| Compound | Symmetry | Case | Method | Remark | Result |
|---|---|---|---|---|---|
| NO on clean Si0.5Ge0.5(100), p(2×2) reconstruction with asymmetric (buckled) dimers | - | molecularly adsorbed at 0.82 per nm² | r2SCAN+rVV10 | one random arrangement of the alloy; at best metastable, as a reacted form is lower in r2SCAN+rVV10; a bond of the surface opens | d_min(N_ads-Si_surf) 1.71 Å; d_min(O_ads-Si_surf) 1.73 Å; largest Δd(N-O) on adsorption 0.301 Å |
| initially bare, fully dehydroxylated (siloxane-bridged) α-quartz SiO2(0001) after loss of 2.8 O/nm² and uptake of 2 F per O lost | - | removal of one surface atom as SiF4(g), 1.44 nm² supercell | HSE06//r2SCAN+rVV10 | not checked against measurements; a rebuilt layer, which a real surface needn't reach; an upper bound | E_rem, lowest value among the sites found, any ligands sourced from the surface 1.31 eV |
| a-HfO2 (6.7 OH/nm²) | - | reaction Hf(NEtMe)4 → HfC12H32N4(H)* (in which the surface's O-H bond parts, with what it took from the surface in brackets; Hf(NEtMe)4 = tetrakis(ethylmethylamido)hafnium) at a full inhibitor layer of bis(dimethylamino)dimethylsilane (bound by SiMe2(NMe2)2 + H* → SiC4H12N* + C2H7N; 1.7 per nm²), supercell area 1.19 nm², p_gas = 10 Pa | transition-state theory on rev-vdW-DF2//r2SCAN+rVV10 | not checked against measurements; one patch of a glass that a learned potential made; with estimated vibrations | Arrhenius Ea of the reaction from the adsorbed state at 250 °C 0.58 eV; base-10 logarithm of the unimolecular rate constant from the adsorbed state in s⁻¹ at 250 °C 5.8; log10 of the forward rate per site in s⁻¹ at 250 °C, ignoring the reverse reaction -3.5 |
| isolated Co adatom at the B-type step (triangular microfacet) on Cu(111) | - | - | transition-state theory on r2SCAN+rVV10 | this method missed its lab check on barriers | hopping rate per path along the step edge, at its foot, at 25 °C 2.9e+06 s⁻¹; hopping rate per path along the step edge, at its foot, at 100 °C 4.6e+07 s⁻¹; hopping rate per path along the step edge, at its foot, at 250 °C 1e+09 s⁻¹; hopping rate per path along the step edge, at its foot, at 400 °C 5.9e+09 s⁻¹ |
| Cu3 Sn1 | P6_3/mmc | - | DFT-r2SCAN | not checked against measurements | electron-phonon coupling strength λ 0.311; transport e-ph coupling strength in the a direction, λtr,a 0.361; λtr,c 0.303; Allen-Dynes logarithmic average phonon frequency 11.2 meV |
| InGaZnO4 with an amorphous structure | - | O atom (neighbours Ga at 2.02 Å (which has 5 O), In at 2.06 Å (5 O), In at 2.12 Å (5 O), Zn at 2.40 Å (5 O); 2.55 Å from the defect) at an O vacancy holding two H (charge 0; as two H on metals; the missing O was bonded to 1 In, 1 Ga and 1 Zn; nearest metals Ga at 1.8 Å, Zn at 2.2 Å, In at 2.3 Å, Zn at 2.8 Å and Ga at 3.6 Å) | DFT-r2SCAN | not checked against measurements; a learned potential made the glass; includes a lasting rearrangement of the glass; with the core hole its sign may differ | initial-state O 1s core-level binding energy shift relative to the O average in the defect-free film -0.30 eV; initial-state contribution to the O 1s binding energy shift, referenced to the same atom with no defect present -1.10 eV |
| diamond cubic silicon | - | complex formed by a substitutional Al dopant and a substitutional In dopant, most stable geometry for each charge state | DFT-r2SCAN | the pair may not be bound | trace of the relaxation volume tensor for q = -2, EF at the VBM 16.3 Å³; V_rel (q = -2, EF = CBM) 21.9 Å³; linear strain dependence of the formation energy under in-plane biaxial tension on (001), defect charge -2, Fermi level pinned at the valence band edge -124 meV/%; minimum ∂E_form/∂ε over orientations, uniaxial tension along [110] with lateral relaxation, charge state -2, Fermi level at Ev -61 meV/%; upper limit over orientations of the formation energy vs. tensile strain slope, uniaxial stress along [110], charge -2, Fermi energy at the valence band edge -56 meV/% |
| Ru(0001) surface with a full monolayer of hydrogen adsorbed at fcc sites | - | MoO2Cl2 adsorbed, surface cell area 1.01 nm² | r2SCAN+rVV10 | - | change in the surface-normal dipole moment per cell on adsorption, positive if its positive end is on the vacuum side -0.09 e Å; adsorption-induced work function change 0.17 eV; zero-point energy correction to the adsorption energy 0.01 eV; molar entropy of adsorption (harmonic) at 250 °C and 1 bar -156 J/(mol K) |
| (10-10) surface of β-Si3N4 terminated by NH2 (4.5 nm⁻²) and NH (4.5 nm⁻²) | - | etch step (*N)3Si(NH2) + H2O(g) → (*N)3Si(OH) + NH3(g) (H2O replacing NH2), cell area 1.32 nm² | r2SCAN+rVV10 | - | product Si-O bond length (new bond) 1.64 Å |
| amorphous In-Ga-Zn oxide (In:Ga:Zn = 5:1:3) | - | O atom (bonded to 3 In; 3.00 Å from the defect) at an O vacancy (charge +2; the missing O was bonded to 3 In; nearest metals In at 2.3 Å, In at 2.6 Å, In at 2.6 Å, Zn at 2.9 Å and In at 2.9 Å) | DFT-r2SCAN | such values missed their lab check; a learned potential made the glass | oxygen-17 quadrupolar coupling C_Q 3.56 MHz; EFG asymmetry parameter η 0.70 |
| amorphous In-Ga-Zn oxide (In:Ga:Zn = 5:1:6) | - | O atom (bonded to 1 In and 2 Zn; 3.80 Å from the defect) at interstitial H (charge -1; as H on metal; nearest metals Zn at 1.6 Å, In at 2.0 Å, Zn at 3.0 Å, Ga at 3.1 Å and Zn at 3.2 Å) | DFT-r2SCAN | such values missed their lab check; a learned potential made the glass; usually not the lowest form at this charge | oxygen-17 quadrupolar coupling C_Q -3.35 MHz; EFG asymmetry parameter η 0.86 |
| GaSb (gallium antimonide) | F-43m | boron on a gallium site at an antiphase domain boundary lying on (110), defect charge of 0 | PBEsol on rescaled r2SCAN geometries (VASP) | not checked against measurements | segregation energy at the site closest to the fault plane (negative = bound) -0.194 eV |
| hexafluoroacetylacetone (enol) adsorbed on W(110), with half a layer of O in threefold hollows (2×1) | - | molecularly adsorbed at 0.88 per nm² | r2SCAN+rVV10 | - | net charge of the adsorbed species by Bader partitioning -1.16 e; adsorbate-induced work function change -0.25 eV |
| ordered Hf0.5Zr0.5O2 | P2_1 | O-site N, ordered alloy, substitution at a 2a site surrounded by 2 zirconium, 1 hafnium and 1 oxygen atoms, on average 2.21 Å away | r2SCAN with HSE06 band edges | a further charge may be stable; a charge may not be stable; the carriers may be the host's own; this method missed its lab check | highest stable charge q 5 e |
| α-alumina | R-3c | complex formed by O-site C and a missing O atom, charge -1, spin 1/2, about C1 symmetry, nucleus: O with 4 Al at 1.86 to 1.97 Å, 1.86 Å from the atom with the most spin | DFT-HSE06 | - | p-projected spin magnetization within the atom's PAW sphere 0.015 electrons |
| gaseous Pd(acac)2 | - | acac: acetylacetonato | PBE0-D3(BJ) | - | central-atom-to-ligand Pd-O distance 1.977 Å; q_IAO of the central Pd 0.88 e; net Bader charge on the Pd center 1.00 e |
| CuAl2 | I4/mcm | jump of one host Cu atom into a neighboring Cu vacancy, 2.4 Å jump with fractional vector 0, 0, -0.5 | r2SCAN + a wind-force scattering model | this method missed its lab check | electron-wind coefficient K = Z*_wind ρ for current along the jump (negative for a push along the electron flow) -163 μΩ cm |
| the reaction CH3* → CH2* + H* on Ir(211) | - | - | harmonic transition-state theory on RPBE//rev-vdW-DF2 | - | log10(k1/s⁻¹), forward step, T = 200 °C 12.0; log10(k1/s⁻¹), forward step, T = 300 °C 12.2; log10(k1/s⁻¹), forward step, T = 400 °C 12.4; log10 of the reverse rate constant in s⁻¹ at 300 °C, per site at unit coverages 8.1 |
| SiCl3OH surface species on a Mo3Si(110) slab with silicon termination | - | - | rev-vdW-DF2 | - | d_min(O–Mo), adsorbate O to surface Mo 2.47 Å; intra-adsorbate O–H bond length 0.98 Å; intra-adsorbate O–Si bond length 1.65 Å; length of the longest Si-Cl bond within the adsorbed species 2.04 Å |
| bare Mo(110) | - | GaCl3 adsorbed on a full inhibitor layer of butanethiol (bound by BuSH → C4H9S* + ½ H2; 5.9 per nm²), 1.54 nm² cell | optB88-vdW//r2SCAN+rVV10 | not checked against measurements | adsorption energy of the intact molecule, negative when bound -0.50 eV |
| planar-constrained hexagonal h-Al0.67Sc0.33N with 8.33% of the cations replaced by B | - | epitaxially strained to the (0001) plane of the wurtzite phase at +3% biaxial strain, single Al28Sc16B4N48 SQS | r2SCAN+rVV10 | - | mean Bader charge on Al atoms 2.51 e; mean Bader charge on Sc atoms 1.88 e; mean Bader charge on B atoms 2.23 e; mean Bader charge on N atoms -2.27 e |
| amorphous GaZnO_x (Ga/Zn = 2/1) | - | O atom (neighbours Ga at 1.82 Å (which has 3 O), Ga at 1.88 Å (4 O), Zn at 2.01 Å (4 O); 1.62 Å from the defect) at an O vacancy (charge +1; the missing O was bonded to 3 Ga; nearest metals Ga at 1.5 Å, Ga at 2.2 Å, Ga at 2.6 Å, Zn at 3.3 Å and Ga at 3.3 Å) | LAK on r2SCAN geometries | a learned potential made the glass; this form is never the stable one in HSE06 | site-projected s spin magnetisation (PAW sphere) 0.006 electrons; p-projected spin density integrated over the atomic PAW sphere 0.052 electrons |
| RuSi (ruthenium monosilicide) | Pm-3m | randomly located oxygen interstitial defects (O_i), 2.8 for every 100 atomic sites of the perfect crystal | r2SCAN on PBEsol geometries | - | approximate Si share of the projected DOS at the Fermi level 18 %; approximate Ru share of the projected DOS at the Fermi level 81 %; approximate O share of the projected DOS at the Fermi level 1 % |
| vacancy-compensated Be-doped wurtzite Al0.67Sc0.33N (Be on 6.25% of cation sites, vacancies on 2.08% of N sites) | - | zero stress, one Al29Sc16Be3N47 special quasirandom structure (SQS) | r2SCAN+rVV10 | - | average Z*_Born(N) for directions perpendicular to c -2.75 e; average Born effective charge of N, ∥ c -2.92 e |